{"formula": "GaN(0001) with F at three quarters of a monolayer relative to top Ga, after HF adsorption of 1.0 per nm²", "case": "A = 1.05 nm² per surface cell", "xc": "HSE06//r2SCAN+rVV10", "remark": "the polar slab has an unscreened field", "vacuum potential energy step change from the unmodified surface, relative to the deep-slab potential [eV]": -0.65}
{"formula": "initially bare α-Al2O3(1-102), after replacing 6.6 O per nm² by S", "case": "A = 1.22 nm² per surface cell", "xc": "RPBE//r2SCAN+rVV10", "remark": "a rebuilt layer, which a real surface needn't reach", "vacuum potential energy step change from the unmodified surface, relative to the deep-slab potential [eV]": 1.52}
{"formula": "restructured bare (001) surface of monoclinic ZrO2 following exchange of 2.8 oxygen atoms per nm² for 2 Cl apiece", "case": "A = 1.07 nm² per surface cell", "xc": "r2SCAN+rVV10", "remark": "a rebuilt layer, which a real surface needn't reach", "vacuum potential energy step change from the unmodified surface, relative to the deep-slab potential [eV]": 0.29}
{"formula": "H-terminated Ge(111) (one H per top Ge) with 21.7 O per nm² adsorbed", "case": "A = 1.25 nm² per surface cell", "xc": "rev-vdW-DF2//r2SCAN+rVV10", "remark": "a rebuilt layer, which a real surface needn't reach; r2SCAN+rVV10 missed its lab check on level shifts", "vacuum potential energy step change from the unmodified surface, relative to the deep-slab potential [eV]": 1.44}
{"formula": "fluorinated anatase TiO2(001) (4.7 terminal F per nm²) with 1.6 HF per nm² adsorbed on it", "case": "A = 1.28 nm² per surface cell", "xc": "RPBE//r2SCAN+rVV10", "remark": "a rebuilt layer, which a real surface needn't reach", "vacuum potential energy step change from the unmodified surface, relative to the deep-slab potential [eV]": -0.50}
{"formula": "Br-terminated Si(100)-(2×1), one Br per dimer atom, after substituting F for 5.1 Br per nm²", "case": "A = 1.18 nm² per surface cell", "xc": "rev-vdW-DF2//r2SCAN+rVV10", "remark": "r2SCAN+rVV10 missed its lab check on level shifts", "vacuum potential energy step change from the unmodified surface, relative to the deep-slab potential [eV]": 0.52}
{"formula": "Br-substituted rutile SnO2(110) (initially bare, 1.6 O/nm² replaced, 2 Br per O)", "case": "A = 1.29 nm² per surface cell", "xc": "RPBE//r2SCAN+rVV10", "remark": "sensitive to the slab's thickness", "vacuum potential energy step change from the unmodified surface, relative to the deep-slab potential [eV]": 0.15}
{"formula": "diamond(100)-(2×1), with one H on each dimer atom, after replacing 1.0 H per nm² by Br", "case": "A = 1.01 nm² per surface cell", "xc": "RPBE//r2SCAN+rVV10", "remark": "r2SCAN+rVV10 missed its lab check on level shifts", "vacuum potential energy step change from the unmodified surface, relative to the deep-slab potential [eV]": 0.45}
{"formula": "HF-dosed m-WO3(001), initially clean, at an uptake of 3.7 HF nm⁻²", "case": "A = 1.08 nm² per surface cell", "xc": "RPBE//r2SCAN+rVV10", "vacuum potential energy step change from the unmodified surface, relative to the deep-slab potential [eV]": 0.09}
{"formula": "low-quartz SiO2(0001), initially bare with surface Si-O-Si linkages, after 3.5 O per square nanometer are each substituted with 2 Cl", "case": "A = 1.44 nm² per surface cell", "xc": "HSE06//r2SCAN+rVV10", "remark": "a rebuilt layer, which a real surface needn't reach", "vacuum potential energy step change from the unmodified surface, relative to the deep-slab potential [eV]": -0.04}
{"formula": "restructured surface of fluorine-containing amorphous HfO2 following uptake of 6.7 HF per nm²", "case": "A = 1.20 nm² per surface cell", "xc": "HSE06//r2SCAN+rVV10", "remark": "a rebuilt layer, which a real surface needn't reach; one patch of a glass that a learned potential made", "vacuum potential energy step change from the unmodified surface, relative to the deep-slab potential [eV]": -0.30}